{"compound": "Cu2InAlTe4", "space_group": "I-42m", "system": "Ag substituting for Cu, 10% Ag", "method": "r²SCAN", "calculated largest gap near EF [eV]": 0.605, "calculated ε(lowest unoccupied) − ε(highest occupied) [eV]": 0.605}
{"compound": "LaYCu2O2Te2", "space_group": "P4mm", "system": "neutral V_La, supercell size: 32 atoms", "method": "GGA-PBEsol", "calculated largest gap near EF [eV]": 1.263, "calculated ε(lowest unoccupied) − ε(highest occupied) [eV]": 0.000}
{"compound": "In2Ga2Al3N7", "space_group": "Cm", "system": "Mg_Al (site 3 of 3), substituted fraction x = 1/6", "method": "HSE06", "calculated largest gap near EF [eV]": 2.056, "calculated ε(lowest unoccupied) − ε(highest occupied) [eV]": 0.000}
{"compound": "In3Al3P4As2", "space_group": "P3m1", "system": "S_P (site 4 of 4), substituted fraction x = 1/12", "method": "r²SCAN", "calculated largest gap near EF [eV]": 0.894, "calculated ε(lowest unoccupied) − ε(highest occupied) [eV]": 0.000}
{"compound": "NaBa4B3N6", "space_group": "Im-3m", "system": "Y_Ba, substituted fraction x = 1/16", "method": "HSE06", "remark": "doubtful: the k-mesh, or the interpolation on it, may be too coarse", "calculated largest gap near EF [eV]": 3.078}
{"compound": "AgCuHgGeTe4", "space_group": "I-4", "system": "neutral Te_Ge, supercell size: 32 atoms", "method": "PBEsol0+SOC", "remark": "doubtful", "calculated largest gap near EF [eV]": 0.836, "calculated ε(lowest unoccupied) − ε(highest occupied) [eV]": 0.836}
{"compound": "Co2B2O5 (cobalt pyroborate)", "space_group": "P-1", "system": "Fe_Co (site 2 of 2), substituted fraction x = 1/8", "method": "r2SCAN+rVV10", "remark": "doubtful", "calculated largest gap near EF [eV]": 0.879}
{"compound": "MgZn3Si2O8", "space_group": "Imm2", "method": "evGW0@r2SCAN", "calculated largest gap near EF [eV]": 5.190, "calculated ε(lowest unoccupied) − ε(highest occupied) [eV]": 5.190}